Q: What does r²SCAN+rVV10 give for triclinic C₂₄H₂₂Cu₂I₂N₄ (P-1, #2)?
A: The shear modulus is 8.1 GPa, the Young's modulus is 20.4 GPa, the Poisson ratio is 0.26, the density is 2.23 g/cm³, the hydrostatic bulk modulus is 13.4 GPa and the universal anisotropy index is 2.2.